Computed values

According to HSE, tetragonal RhPt (space group P4/mmm, tetragonal) (remark: doubtful) has a mean magnitude of the group velocity on the Fermi surface of 4.642 10⁵ m/s.
According to M06-SX, Nb2MoZn (space group P4/mmm) (remark: doubtful) has a mean magnitude of the group velocity on the Fermi surface of 6.110 10⁵ m/s.
At the MS-B86bl level, Ti2ZrC (space group C2/m) (remark: doubtful) shows a mean magnitude of the group velocity on the Fermi surface of 2.281 10⁵ m/s.
At the r²SCAN level, AuSn2In (space group I4/mmm) (remark: doubtful) shows a mean magnitude of the group velocity on the Fermi surface of 11.58 10⁵ m/s.
According to r²SCAN, hexagonal FeS (iron(II) sulfide) (space group P6$_{3}$/mmc, hexagonal) (remark: doubtful) has a mean magnitude of the group velocity on the Fermi surface of 2.756 10⁵ m/s.
At the revTPSS level, V2CuSi (space group P4/mmm) (on the lattice of V2CuAl) (remark: doubtful) shows a mean magnitude of the group velocity on the Fermi surface of 3.743 10⁵ m/s.
At the r²SCAN level, orthorhombic NbGa (space group Cmcm, orthorhombic) (-1.5% biaxial strain in (010), no Poisson relaxation) shows a mean magnitude of the group velocity on the Fermi surface of 4.716 10⁵ m/s, an energy relative to the unstrained structure of 9.650 meV/atom and a mean in-plane stress (negative in compression) of -6.472 GPa.
At the WC+SOC level, cubic TiNbRu$_{2}$ (space group Fm$\bar{3}$m, cubic) shows a mean magnitude of the group velocity on the Fermi surface of 3.126 10⁵ m/s.